First-principles data

At the RPBE ΔSCF on r²SCAN+rVV10 geometries level, a surface Ru atom (bonded to 9 Ru, and to Cl of the adsorbate; level with the adsorbate-free surface's top heavy atom; one of 5 alike) beside reacted Si(nPr)Cl3 (split into C3H7Cl2Si (on Ru) and Cl (on Ru)) on bare Ru(0001) (coverage 0.99 per nm²) (remark: its lab check passed, but had no case like this; other products may be lower) shows a core-level Ru 3d5/2 binding energy (from the Fermi level, calibrated to one measured line) of 279.75 eV and a core-level Ru 3d5/2 binding-energy shift (relative to the substrate's own line) of -0.25 eV.